We ran HSE06 ΔSCF on r²SCAN+rVV10 geometries on a surface Ge atom (bonded to 3 Ge, and to Co of the adsorbate; 0.5 Å below the adsorbate-free surface's top heavy atom) beside intact adsorbed CoCp(CO)2 on p(2×2) asymmetric-dimer reconstruction of clean Ge(100) (coverage = 0.78/nm2) (remark: its lab check passed, but had no case like this; a 3p hole stands in for the 3d one) and found that its core-level Ge 3d5/2 binding energy (from the vacuum level of the adsorbate-free surface, calibrated to one measured line) is 33.95 eV and its core-level Ge 3d5/2 binding-energy shift (relative to the substrate's own line) is 0.13 eV.